Calculated properties

- amorphous Si2N2O with 1.7 NH2, 3.4 OH and 3.4 NH per nm², reaction SiCl4 → SiCl3* + Cl*, 1.18 nm² cell, gas at 10 Pa: transition-state theory on r2SCAN+rVV10 (remark: this method missed its lab check on sticking probabilities; its edge-sharing tetrahedra may be unusually reactive; one patch of a glass that a learned potential made; the slab has a lower form; with estimated vibrations) log10 of the pre-exponential factor for the reaction from the adsorbed state in s⁻¹ at 250 °C 10.6, log10 k_fwd (k_fwd in s⁻¹, adsorbed reactant) at 250 °C 5.4